Ta at the Σ9 (114)[1-10] symmetric tilt grain boundary in fcc Rh, substituting for Rh, 3.26 solute atoms per nm² | DFT-r2SCAN | closest Ta-Ta approach 2.69 Å | min. Ta-Rh interatomic distance, d_min 2.76 Å | Bader charge of the Ta solute 1.29 e | solute-induced expansion normal to the boundary (relative to the clean boundary) 0.05 Å